## Zr2Ti2Ru (R-3m, #166)
DFT (PBEsol) results
bulk modulus B: 134 GPa